Calculated properties

MnNiP in P-62m | DFT (PBE) | net spin moment 0.73 Bohr magnetons per atom
ZrTi2Cr2N5 in R3m | DFT (PBEsol) | net spin moment 0.43 Bohr magnetons per atom
monoclinic Fe2CoNiB4 (iron cobalt nickel boride) in Pm, -1% equibiaxial strain in (100) | DFT (PBE) | net spin moment 0.16 Bohr magnetons per atom
Fe2CoPdNi4 in Pmmm, -2.25% uniaxial strain along [010], other dimensions held | DFT (PBEsol) | net spin moment 1.28 Bohr magnetons per atom
monoclinic MgMnSeTe in Pm, ε_[001] = +2%, uniaxial | DFT (PBE) | net spin moment 0.00 Bohr magnetons per atom
Sr3MgCoO6 in R-3c, spins ferromagnetic | DFT (r2SCAN) | net spin moment 0.09 Bohr magnetons per atom
rhombohedral Mn2SeTe in R-3m, sheared by +1.2% between the [11-20] and [1-100] axes | DFT (PBE) | net spin moment 0.00 Bohr magnetons per atom
MnNbS4 in P-6m2 | DFT (r2SCAN) (remark: not the ground state) | net spin moment 0.57 Bohr magnetons per atom